| Formula | Symmetry | Theory | Bulk modulus B_0 [GPa] |
|---|---|---|---|
| RhIrCa | Imma, #74 | HSE06 | 158 |